DFT results

Within r2SCAN+rVV10, monoclinic KTi9Sn2Bi3 (space group C2/m) is found to have a heat of formation of -0.36 eV/atom.
In the lab, BaO (Fm-3m) shows a bulk modulus of 74.06 GPa (298 K, isothermal). NiAs-type BaO (space group P63/mmc) was studied in r2SCAN+rVV10, where its bulk modulus K equals 78 GPa.
cubic Co6Zn2N (space group Fm-3m) was studied in r²SCAN, where its atomic volume equals 10.7 Å³/atom.
triclinic Zn2Be8PoTe9 (space group P1) was studied in r2SCAN+rVV10, where its ρ_calc equals 5.46 g/cc, its E_compound − E_competing phases equals 17 meV per atom and its E_coh per atom equals 3.40 eV/atom.
Within r2SCAN+U, monoclinic ZnNi12O6(OH)10F4 (space group Cm) is found to have a ρ_calc of 5.01 g/cc and an E_compound − E_competing phases of 21 meV per atom.
Within r2SCAN+rVV10, rhombohedral Th3N3BrF2 (space group R-3m) is found to have a ρ_calc of 8.58 g/cc, an E_compound − E_competing phases of 60 meV per atom and an E_coh per atom of 6.89 eV/atom.
SiB5CP5 (space group P3m1) was studied in r2SCAN+rVV10, where its ρ_calc equals 3.02 g/cc and its E_coh per atom equals 5.56 eV/atom.
The (221) surface of ZrGaAl2 (space group P4/mmm) was studied in r²SCAN, where its work function Φ equals 4.15 eV.
Within HSE06, cubic Pb2TaF9 (space group P213) is found to have a computed E_gap of 5.28 eV.
Within r²SCAN, Ca5Ge3H (space group I4/mcm) is found to have a ρ_calc of 3.24 g/cc, an E_compound − E_competing phases of -9 meV per atom, an E_coh per atom of 3.45 eV/atom and a DOS(EF) of 0.45 per eV per atom.
orthorhombic ZnAl2Te4 (space group Pmn21) was studied in r2SCAN+rVV10, where its atomic volume equals 30.5 Å³/atom.
Within SCAN, monoclinic Cu4Al4TeS7 (space group Pm) is found to have a heat of formation of -0.85 eV/atom.